First-principles data

barium strontium vanadium oxide BaSr2V2O8 (R-3m) by DFT-r2SCAN => shear modulus 40 GPa, Young's modulus 103 GPa
Al2Cl12Ga2HgS16Zn15 (P2) by r²SCAN+rVV10 => shear modulus 19 GPa, Young's modulus 47 GPa
Ba7BiCu4Ir4O24 (Pc) by r²SCAN+U => shear modulus 53 GPa, Young's modulus 138 GPa
InHf3S6 (R-3m) by r²SCAN+rVV10 => shear modulus 20 GPa, Young's modulus 50 GPa
La3Se2F2 (R-3m) by DFT-r2SCAN => shear modulus 36 GPa, Young's modulus 93 GPa
tin diselenide (SnSe2) (Pca21) by r²SCAN+rVV10 => shear modulus 12 GPa, Young's modulus 29 GPa
Ga3Si5Te8Zr8 (Pm) by DFT-r2SCAN => shear modulus 33 GPa, Young's modulus 78 GPa
FeAsO3 (P21/c) by r²SCAN+U => shear modulus 18 GPa, Young's modulus 42 GPa